Computed values

Mg₆SnO₈ (100) surface (#225), Mg₂SnO₄ termination above O, from the bulk band edges by r2SCAN -> ionisation energy 5.89 eV
SbO(PO4) (C2/c), (110) surface, ending in O over P, from the bulk band edges by r2SCAN -> ionisation energy 11.23 eV